Simulation summary

DFT (r2SCAN) run on CuPt3O4 [Pm-3n] finished: crystallographic density D_x = 12.82 g/cm3, energy relative to the most stable decomposition products = 145 meV per atom, cohesive energy E_c = 4.48 eV per atom, DOS at E_F = 0.44 per eV per atom
DFT (r2SCAN) run on hexagonal PtGa [P6_3/mmc] finished: crystallographic density D_x = 13.04 g/cm3, cohesive energy E_c = 4.97 eV per atom, DOS at E_F = 0.228 per eV per atom